Simulation summary

1. HfCuGe in Pnma: r2SCAN bulk modulus B 153 GPa